Computed values

trigonal ordered MoS₀.₅Te₁.₅ (P3̄m1) by r2SCAN+rVV10 → volume 23.6 Å³/atom